First-principles data

With DSH, we obtain for RbHg2GaTe4 (space group I222) (on the lattice of RbHg2InTe4) a computed E_g of 2.15 eV.
Calculations on Ni (space group Fm-3m) (+0.75% uniaxial strain along [111]) with PBEsol+DMFT yield a computed E_g of 0.00 eV. In the lab, unstrained Ni (Fm-3m) shows a band gap of 0 eV (a metal, no gap).
Calculations on the barium aluminum gallium oxide Ba2Al3GaO8 (space group No. 143) with HISS yield a computed E_g of 6.26 eV.
With TASK, we obtain for Rb2FeF5 (space group P4/mmm) a computed E_g of 3.16 eV.
Calculations on Ag3TaSSe3 (space group No. 160) (under biaxial strain of +2% in the (11-20) plane, other dimensions fixed) with MGGAC yield a computed E_g of 2.11 eV.
Calculations on the zirconium cadmium carbide Zr5Cd2C3 (space group No. 166) with HSE yield a computed E_g of 0.00 eV.
With HSE06+D3(BJ), we obtain for NpO2F2 (space group R-3m) a computed E_g of 3.45 eV.
Calculations on intermetallic Ru7Co (space group No. 225) (biaxial ε_∥ = +0.8%, (001) plane) with r²SCAN yield a computed E_g of 0.00 eV.
Calculations on Zn3Al2S5Se (space group No. 146) (biaxial ε_∥ = +2%, (0001) plane) with AM05 yield a computed E_g of 2.22 eV.
Calculations on magnesium boron nitride (space group No. 123) (uniaxial [001] strain of +1.5%) with rSCAN yield a computed E_g of 0.94 eV.
Calculations on Sn2Ge2SeTe3 (space group No. 8) (sheared by +4.5% between the [010] and [001] axes) with HSE06@PBE yield a computed E_g of 0.47 eV.
Calculations on Hf2ZrSiC4 (space group No. 156) (ordering with P3m1 symmetry, 30% of pairs unlike) with GW (G₀W₀@HSE06) yield a computed E_g of 1.78 eV.
With HSE, we obtain for Mg6Te5Se (space group No. 12) (sheared by +1.2% between the [001] and [010] axes) a computed E_g of 1.12 eV.
Calculations on Ba3PbS4 (space group P4/mmm) with DD-PBE0 yield a computed E_g of 2.27 eV.
Calculations on the zirconium niobium carbide Zr5NbC5 (space group No. 12) (uniaxial strain ∥ [001]: +1.5%, transverse dimensions constant) with HSEsol yield a computed E_g of 0.00 eV.
Calculations on IrMn3Ag2 (space group Pm) with r²SCAN yield a computed E_g of 0.00 eV.